Calculated properties

Calculations on Al on Si's site in α-quartz SiO2 (P3221) (charge 0, spin 1/2, about C1 symmetry, nucleus: Si with 4 O at 1.59 to 1.67 Å, 1.67 Å from the atom with the most spin) with DD-PBE0 on HSE06 geometries (remark: HSE06, which gave the structure, may spread the hole too far) yield a net spin on the atom (in its Voronoi cell) of -0.009 electrons.